Task: estimate the BEEF-vdW on rev-vdW-DF2 geometries result for an ordered monolayer of the amine C18H39N (R-NH2 → RNH2*, R = octadecyl) on clean Cu(100) (packing density 5.26 molecules/nm², 2 per supercell) (remark: not checked against measurements; not every molecule is bonded to the surface).
Answer: per-molecule reaction energy ΔE_r (from the uncoated surface and gaseous reactant, ΔE_r < 0 favorable) -1.48 eV